{"compound": "non-crystalline Al2O3 carrying 7.2 OH per nm² of surface", "system": "Cl atom (bonded to Hf; accepting 3 H bonds from O) of intact adsorbed HfCp2Cl2, coverage 0.90 per nm²", "method": "PBEsol ΔSCF on r2SCAN+rVV10 geometries", "remark": "its lab check passed, but had no case like this; one small patch, and a learned potential made the glass; the surface is metastable, as it has a lower form", "EB(Cl 2p3/2) (adsorbate-free surface E_vac = 0, calibrated to one experimental line) [eV]": 203.47}
{"compound": "NH2/NH-terminated β-Si3N4(0001) with 6.0 NH2 nm⁻² and 6.0 NH nm⁻²", "system": "Cl atom (in Cl2H2HfN; bonded to Hf; accepting an H bond from N; one of 2 alike) of the adsorbed product of the step N-HfCl3* + NH3 → N-HfCl2(NH2)* + HCl (earlier: HfCl4 binds at N-H and loses Cl as HCl), coverage 0.67 per nm²", "method": "PBEsol ΔSCF on r2SCAN+rVV10 geometries", "remark": "its lab check passed, but had no case like this; the product may have lower forms", "EB(Cl 2p3/2) (adsorbate-free surface E_vac = 0, calibrated to one experimental line) [eV]": 201.64}
{"compound": "adsorbate-free W(110)", "system": "Cl atom (bonded to 3 W of the surface) of reacted TaCl5 (split into Cl4Ta (on W) and Cl (on W)), coverage 0.88 per nm²", "method": "r2SCAN ΔSCF on r2SCAN+rVV10 geometries", "remark": "its lab check passed, but had no case like this; other products may be lower", "Cl 2p3/2 core-level binding energy (CLBE, Fermi-level reference, aligned to one measured peak) [eV]": 199.52}
{"compound": "Ir(111), with a quarter layer of O in fcc hollows (2×2)", "system": "Cl atom (bonded to Si; one of 3 alike) of intact adsorbed SiCl4, coverage 0.98 per nm²", "method": "RPBE ΔSCF on r2SCAN+rVV10 geometries", "remark": "its lab check passed, but had no case like this; at best metastable, as a reacted form is lower", "Cl 2p3/2 core-level binding energy (CLBE, Fermi-level reference, aligned to one measured peak) [eV]": 200.12}
{"compound": "Mo(110)-(2×1) with 0.5 ML of O in threefold hollow sites", "system": "Cl atom (in Cl3Ti; bonded to Ti) of the adsorbed product of the step TiCl4 → TiCl3* + Cl*, coverage 0.89 per nm²", "method": "PBEsol ΔSCF on r2SCAN+rVV10 geometries", "remark": "its lab check passed, but had no case like this; the product may have lower forms", "Cl 2p3/2 core-level binding energy (CLBE, Fermi-level reference, aligned to one measured peak) [eV]": 198.37}
{"compound": "adsorbate-free Cu(111)", "system": "Cl atom (in Cl5Si2; bonded to Si, and to Cu of the surface) of reacted Si2Cl6 (split into Cl5Si2 (on Cu) and Cl (on Cu)), coverage 1.14 per nm²", "method": "RPBE ΔSCF on r2SCAN+rVV10 geometries", "remark": "its lab check passed, but had no case like this; other products may be lower", "Cl 2p3/2 core-level binding energy (CLBE, Fermi-level reference, aligned to one measured peak) [eV]": 199.64}
{"compound": "adsorbate-free Co(0001)", "system": "Cl atom (bonded to Mo) of intact adsorbed MoCl5, coverage 1.19 per nm²", "method": "RPBE ΔSCF on r2SCAN+rVV10 geometries", "remark": "its lab check passed, but had no case like this; at best metastable, as a reacted form is lower; a charge-transfer final state, so the main line may lie higher", "Cl 2p3/2 core-level binding energy (CLBE, Fermi-level reference, aligned to one measured peak) [eV]": 197.61}
{"compound": "clean NiSi(010) (Pnma setting, b the shortest axis)", "system": "Cl atom (in ClH2Si; bonded to Si, and to Ni of the surface) of reacted SiH2Cl2 (split into ClH2Si (on Ni and Si) and Cl (on Si)), coverage 0.89 per nm²", "method": "PBEsol ΔSCF on r2SCAN+rVV10 geometries", "remark": "its lab check passed, but had no case like this; the thin slab distorts; the surface is metastable, as it has a lower form; other products may be lower", "Cl 2p3/2 core-level binding energy (CLBE, Fermi-level reference, aligned to one measured peak) [eV]": 199.45}
{"compound": "clean (10-10)-oriented GaN surface", "system": "Cl atom (bonded to Ga of the surface) of reacted BCl3 (split into BCl2 (on N) and Cl (on Ga)), coverage 1.01 per nm²", "method": "PBEsol ΔSCF on r2SCAN+rVV10 geometries", "remark": "its lab check passed, but had no case like this; other products may be lower", "EB(Cl 2p3/2) (adsorbate-free surface E_vac = 0, calibrated to one experimental line) [eV]": 202.95}
{"compound": "α-cristobalite SiO2(101) with 2.4 OSiMe3 and 2.4 OH per nm²", "system": "Cl atom (bonded to C of the surface; accepting an H bond from O) of reacted ClF3 (split into CH3Cl (with CH3 from the slab, with no bond to the surface), CH3F (with CH3 from the slab, with no bond to the surface) and 2 × F (on Si)), coverage 0.61 per nm²", "method": "r2SCAN ΔSCF on r2SCAN+rVV10 geometries", "remark": "its lab check passed, but had no case like this; one of several forms of this termination; other products may be lower", "EB(Cl 2p3/2) (adsorbate-free surface E_vac = 0, calibrated to one experimental line) [eV]": 204.85}
{"compound": "F/Si(100)-(2×1) (1 ML, one F per dimer atom)", "system": "Cl atom (in Cl3Zr; bonded to Zr; one of 3 alike) of reacted ZrCl4 (split into Cl3FZr (with F from the slab, on F) and Cl (on Si)), coverage 0.85 per nm²", "method": "PBEsol ΔSCF on r2SCAN+rVV10 geometries", "remark": "its lab check passed, but had no case like this; other products may be lower", "EB(Cl 2p3/2) (adsorbate-free surface E_vac = 0, calibrated to one experimental line) [eV]": 204.66}
{"compound": "CoSi2(111) without adsorbates, its outer trilayer consisting of one Co plane between two Si planes", "system": "Cl atom (bonded to Si and Co of the surface) of reacted InCl3 (split into Cl2In (on Co and Si) and Cl (on Co and Si)), coverage 0.91 per nm²", "method": "PBEsol ΔSCF on r2SCAN+rVV10 geometries", "remark": "its lab check passed, but had no case like this; other products may be lower", "Cl 2p3/2 core-level binding energy (CLBE, Fermi-level reference, aligned to one measured peak) [eV]": 198.85}
{"compound": "adsorbate-free Ru(0001)", "system": "Cl atom (in Cl3Ti; bonded to Ti, and to Ru of the surface; one of 2 alike) of the adsorbed product of the step TiCl4 → TiCl3* + Cl*, coverage 0.99 per nm²", "method": "r2SCAN ΔSCF on r2SCAN+rVV10 geometries", "remark": "its lab check passed, but had no case like this; the product may have lower forms", "Cl 2p3/2 core-level binding energy (CLBE, Fermi-level reference, aligned to one measured peak) [eV]": 198.72}
{"compound": "hydroxylated m-HfO2(-111) with terminal and bridging OH coverages of 2.3 and 2.3 nm⁻²", "system": "Cl atom (bonded to Hf of the surface) of reacted HCl (split into Cl (on Hf) and H (on O)), coverage 0.76 per nm²", "method": "r2SCAN ΔSCF on r2SCAN+rVV10 geometries", "remark": "its lab check passed, but had no case like this; other products may be lower", "EB(Cl 2p3/2) (adsorbate-free surface E_vac = 0, calibrated to one experimental line) [eV]": 202.86}
{"compound": "clean (110)-oriented RuAl surface", "system": "Cl atom (bonded to Mo, and to Ru of the surface; one of 4 alike) of intact adsorbed MoCl5, coverage 1.00 per nm²", "method": "PBEsol ΔSCF on r2SCAN+rVV10 geometries", "remark": "its lab check passed, but had no case like this; at best metastable, as a reacted form is lower", "Cl 2p3/2 core-level binding energy (CLBE, Fermi-level reference, aligned to one measured peak) [eV]": 198.44}
{"compound": "clean (001) face of TiSi2 in the C54 structure", "system": "Cl atom (in Cl4Ta; bonded to Ta, and to Ti of the surface; Cl-Ta 2.43 Å, Cl-surface Ti 2.43 Å; one of 2 alike) of reacted TaCl5 (split into Cl4Ta (on Si and Ti) and Cl (on Ti)), coverage 0.64 per nm²", "method": "RPBE ΔSCF on r2SCAN+rVV10 geometries", "remark": "its lab check passed, but had no case like this; the thin slab distorts; the surface is metastable, as it has a lower form; other products may be lower", "Cl 2p3/2 core-level binding energy (CLBE, Fermi-level reference, aligned to one measured peak) [eV]": 199.37}
{"compound": "NH2/H-terminated AlN(10-10) (one NH2 on each top-layer Al, one H on each top-layer N)", "system": "Cl atom (bonded to Hf; one of 4 alike) of intact adsorbed HfCl4, coverage 1.08 per nm²", "method": "PBEsol ΔSCF on r2SCAN+rVV10 geometries", "remark": "its lab check passed, but had no case like this", "EB(Cl 2p3/2) (adsorbate-free surface E_vac = 0, calibrated to one experimental line) [eV]": 202.50}
{"compound": "clean monoclinic ZrO2(-111) slab", "system": "Cl atom (bonded to Si, and to Zr of the surface) of intact adsorbed SiMe3Cl, coverage 0.75 per nm²", "method": "HSE06 ΔSCF on r2SCAN+rVV10 geometries", "remark": "its lab check passed, but had no case like this; at best metastable, as a reacted form is lower", "EB(Cl 2p3/2) (adsorbate-free surface E_vac = 0, calibrated to one experimental line) [eV]": 205.31}
{"compound": "hydroxylated bixbyite In2O3(111), with 3.4 bridging OH per nm²", "system": "Cl atom (in ClMoO2; bonded to Mo) of the adsorbed product of the step O-H* + MoO2Cl2 → O-MoO2Cl* + HCl, coverage 0.56 per nm²", "method": "r2SCAN ΔSCF on r2SCAN+rVV10 geometries", "remark": "its lab check passed, but had no case like this; the product may have lower forms", "EB(Cl 2p3/2) (adsorbate-free surface E_vac = 0, calibrated to one experimental line) [eV]": 204.69}
{"compound": "4H-SiC(0001), with one OH on each top Si atom", "system": "Cl atom (in Cl3Hf; bonded to Hf; one of 3 alike) of the adsorbed product of the step O-H* + HfCl4 → O-HfCl3* + HCl, coverage 1.02 per nm²", "method": "HSE06 ΔSCF on r2SCAN+rVV10 geometries", "remark": "its lab check passed, but had no case like this; an idealized termination; the product may have lower forms", "EB(Cl 2p3/2) (adsorbate-free surface E_vac = 0, calibrated to one experimental line) [eV]": 203.29}
{"compound": "TiN(111), with a full layer of O in the places of the next N, and H on one O in three", "system": "Cl atom (bonded to B; accepting an H bond from O; one of 3 alike) of intact adsorbed BCl3, coverage 1.08 per nm²", "method": "RPBE ΔSCF on r2SCAN+rVV10 geometries", "remark": "its lab check passed, but had no case like this; an idealized termination", "Cl 2p3/2 core-level binding energy (CLBE, Fermi-level reference, aligned to one measured peak) [eV]": 199.32}
{"compound": "clean (110)-oriented GaAs surface", "system": "Cl atom (bonded to Ga of the surface) of reacted SiH2Cl2 (split into ClH2Si (on As) and Cl (on Ga)), coverage 0.74 per nm²", "method": "HSE06 ΔSCF on r2SCAN+rVV10 geometries", "remark": "its lab check passed, but had no case like this; other products may be lower", "EB(Cl 2p3/2) (adsorbate-free surface E_vac = 0, calibrated to one experimental line) [eV]": 202.84}
{"compound": "bare NiAl(110)", "system": "Cl atom (bonded to Si; one of 2 alike) of intact adsorbed SiCl2, coverage 1.08 per nm²", "method": "r2SCAN ΔSCF on r2SCAN+rVV10 geometries", "remark": "its lab check passed, but had no case like this", "Cl 2p3/2 core-level binding energy (CLBE, Fermi-level reference, aligned to one measured peak) [eV]": 198.90}
{"compound": "non-crystalline InGaZnO4 carrying 6.9 OH per nm² of surface", "system": "Cl atom (in Cl3Si; bonded to Si; one of 3 alike) of reacted SiCl4 (split into Cl3Si (on O) and Cl (on Ga)), coverage 0.86 per nm²", "method": "PBEsol ΔSCF on r2SCAN+rVV10 geometries", "remark": "its lab check passed, but had no case like this; one small patch, and a learned potential made the glass; the surface is metastable, as it has a lower form; other products may be lower", "EB(Cl 2p3/2) (adsorbate-free surface E_vac = 0, calibrated to one experimental line) [eV]": 205.12}